Q: What does r²SCAN+rVV10 give for NF₃ on an unpassivated rutile SnO₂(110) surface (non-dissociative adsorption, θ = 0.78 nm⁻²) (remark: at best metastable, as a reacted form is lower in r2SCAN+rVV10)?
A: The shortest N-Sn bond length between adsorbate and surface is 2.58 Å and the largest change in F-N bond length on adsorption is -0.023 Å.